DFT results

When caesium metaphosphate (CsPO₃) [Pbcm] is calculated with r2SCAN0, the calculated minimum direct energy gap is 7.85 eV, the density ρ is 3.41 g/cm^3 and the energy above the convex hull of competing phases is 19 meV/atom. When VB₂O₄ [P2₁/c] is calculated with r2SCAN+U, the calculated minimum direct energy gap is 2.98 eV.